Compound  Case  Theory  Remark  E_seg,FS (substitutional site in bulk NiAl, solute on the NiAl fracture surface, negative if favourable) [eV]
Cl substituting for Ni at the coincidence interface of NiAl(110) with N-terminated wurtzite AlN(000-1)  one solute atom per 0.93 nm², matched at 8:11 surface cells, rotated by 12.4°, AlN strained by 3.7% and -2.7%  r2SCAN  not checked against measurements; an idealized interface, with no sites tried inside the AlN; a lower, rearranged form isn't counted; the conductor would break within itself first  -5.58